1. ZnEt2 adsorbed on bare rutile TiO2(110), molecularly adsorbed at 0.87 per nm²: r2SCAN+rVV10 (remark: at best metastable, as a reacted form is lower in r2SCAN+rVV10) shortest bond from adsorbate Zn to surface O 2.26 Å, largest change in Zn-C bond length on adsorption 0.042 Å, largest change in C-H bond length on adsorption 0.013 Å
2. ZnEt2 adsorbed on aminated monoclinic HfO2(001), with 3.8 bridging NH2 and 3.8 bridging OH per nm², molecularly adsorbed at 0.95 per nm²: r2SCAN+rVV10 (remark: the surface is metastable, as it has a lower form) shortest bond from adsorbate Zn to surface O 2.18 Å, largest change in Zn-C bond length on adsorption 0.041 Å
3. ZnEt2 adsorbed on α-cristobalite SiO2(101) with 2.4 OSiMe3 and 2.4 OH per nm², coverage 0.61 per nm², intact: r2SCAN+rVV10 (remark: distant slab atoms move, so it may depend on the cell's size; one of several forms of this termination) shortest bond from adsorbate Zn to surface O 2.48 Å, largest change in Zn-C bond length on adsorption 0.016 Å